Ni1 Pd2 Sc3 Sn3 (P-62m) by r2SCAN+SOC -> average DOS within approximately ±0.4 eV of the Fermi level 0.348 states/eV per atom
ordered Sr0.5Ca0.5IrSi (P4mm), cobalt at the iridium position, 1 in 8 by r2SCAN+rVV10 -> average DOS within approximately ±0.4 eV of the Fermi level 0.446 states/eV per atom
Heusler VCo2Ga, iridium at the cobalt position, 25% Ir by PBEsol -> average DOS within approximately ±0.4 eV of the Fermi level 0.744 states/eV per atom, spin polarisation near the Fermi level 48.83 %, total magnetic moment per cell 3.989 μB, maximum local spin moment 1.156 μB
Ba4 Ge1 Zn3 (Pmm2), tin at the germanium position, 1 in 4 by r2SCAN -> average DOS within approximately ±0.4 eV of the Fermi level 0.861 states/eV per atom
ScNi4Zn (F-43m), neutral Ni vacancy, 24-atom cell by PBEsol -> average DOS within approximately ±0.4 eV of the Fermi level 0.840 states/eV per atom
rock-salt NpN, neutral nitrogen-site vacancy, 32-atom cell by PBEsol -> average DOS within approximately ±0.4 eV of the Fermi level 2.056 states/eV per atom, spin polarisation near the Fermi level 68.44 %, total magnetic moment per cell 45 μB, maximum local spin moment 2.450 μB
As1 Ga6 N5 (Cm) by PBEsol -> average DOS within approximately ±0.4 eV of the Fermi level 0.047 states/eV per atom
Ti3ZnC2 MAX phase, neutral zinc-site vacancy, 48-atom cell by SOGGA -> average DOS within approximately ±0.4 eV of the Fermi level 0.528 states/eV per atom
Ca1 Cu2 In1 (Pmma) by HSE06 -> average DOS within approximately ±0.4 eV of the Fermi level 0.305 states/eV per atom
Mn4 Os1 Si1 (P2/m) by r2SCAN+rVV10 -> average DOS within approximately ±0.4 eV of the Fermi level 0.730 states/eV per atom, spin polarisation near the Fermi level -2.23 %, maximum local spin moment 3.311 μB
Al1 Pd3 Pt4 (C2/m), gallium at the aluminum position, 1 in 4 by PBEsol -> average DOS within approximately ±0.4 eV of the Fermi level 0.952 states/eV per atom
Cu1 Ir4 La2 P3 (P-4m2) by r2SCAN+SOC -> average DOS within approximately ±0.4 eV of the Fermi level 0.407 states/eV per atom
W3Mo5 (Pmm2) by PBEsol -> average DOS within approximately ±0.4 eV of the Fermi level 0.586 states/eV per atom
Se8 Si1 Ta4 (F-43m), antimony at the silicon position, 1 in 4 by optB88-vdW -> average DOS within approximately ±0.4 eV of the Fermi level 0.553 states/eV per atom
Ca2 In1 Pd4 Sn1 (P-3m1), neutral tin-site vacancy, 32-atom cell by r2SCAN -> average DOS within approximately ±0.4 eV of the Fermi level 0.434 states/eV per atom
Cu1 Pd7 (Fm-3m), zinc at the copper position, 1 in 4 by MS-B86bl (remark: doubtful) -> average DOS within approximately ±0.4 eV of the Fermi level 1.284 states/eV per atom
Hf2 N6 Ti3 V1 (Pm), neutral hafnium antisite on the titanium site (site 2 of 3), 24-atom cell by PBEsol (remark: doubtful: it relaxed to a cell whose proportions differ from the given one's by over 8%) -> average DOS within approximately ±0.4 eV of the Fermi level 0.468 states/eV per atom, spin polarisation near the Fermi level 12.80 %, total magnetic moment per cell 1.941 μB, maximum local spin moment 0.794 μB
Hf2Zr5TaN8 (P1) by PBEsol -> average DOS within approximately ±0.4 eV of the Fermi level 0.272 states/eV per atom
Nb3Ni (Pm-3n) by optB88-vdW -> average DOS within approximately ±0.4 eV of the Fermi level 1.153 states/eV per atom
Cl6 Li2 Os1 (R-3), zinc at the lithium position, 1 in 8 by LDA -> average DOS within approximately ±0.4 eV of the Fermi level 0.588 states/eV per atom, spin polarisation near the Fermi level -35.74 %, total magnetic moment per cell 5.01 μB, maximum local spin moment 1.176 μB
Ba2 Cu1 Ge1 Si2 (Fmmm), neutral copper antisite on the silicon site, 24-atom cell by PBEsol -> average DOS within approximately ±0.4 eV of the Fermi level 0.502 states/eV per atom
Cu3Au-type MnNi3, tin at the manganese position, 25% Sn by HISS -> average DOS within approximately ±0.4 eV of the Fermi level 0.258 states/eV per atom, spin polarisation near the Fermi level -12.63 %, total magnetic moment per cell 23.08 μB, maximum local spin moment 4.228 μB
C3 Si2 W1 (P3m1), tin at the carbon position (next to 1 Si and 3 W), 16.7% Sn by MS2 -> average DOS within approximately ±0.4 eV of the Fermi level 0.342 states/eV per atom
N5 Nb1 Ta2 V2 (P3m1) by HSE06 -> average DOS within approximately ±0.4 eV of the Fermi level 0.048 states/eV per atom
Sn1 Ti8 (I4/mmm), neutral tin antisite on the titanium site (next to 1 Sn and 11 Ti), 27-atom cell by PBEsol -> average DOS within approximately ±0.4 eV of the Fermi level 1.250 states/eV per atom
Ir1 Nb1 (P4/mmm), silver at the niobium position, 1 in 16 by optPBE-vdW -> average DOS within approximately ±0.4 eV of the Fermi level 0.852 states/eV per atom
Li3 Na3 Ni1 O6 Zn2 (P31m) by r2SCAN+rVV10 -> average DOS within approximately ±0.4 eV of the Fermi level 0.185 states/eV per atom, spin polarisation near the Fermi level -99.98 %, maximum local spin moment 1.555 μB
As4 Au4 Bi3 Pd4 Sb1 Sr4 (I4mm) by r2SCAN -> average DOS within approximately ±0.4 eV of the Fermi level 0.411 states/eV per atom, enthalpy of mixing ΔH_mix from the P4/nmm end members SrPdAuAsSb and SrPdAuAsBi -2.733 meV/atom
Ca3 Cu4 (R-3), gold at the copper position (site 1 of 3), 1 in 16 by HSE06 -> average DOS within approximately ±0.4 eV of the Fermi level 0.370 states/eV per atom
Ag1 In1 Zn1 (P3m1), neutral indium antisite on the zinc site, 27-atom cell by HSE06 -> average DOS within approximately ±0.4 eV of the Fermi level 0.294 states/eV per atom
La2 Pb1 Pd2 (P4/mbm), gold at the palladium position, 1 in 12 by PBEsol -> average DOS within approximately ±0.4 eV of the Fermi level 0.602 states/eV per atom
Ba2LaZrO6 (C2/m) by PBEsol -> average DOS within approximately ±0.4 eV of the Fermi level 0.846 states/eV per atom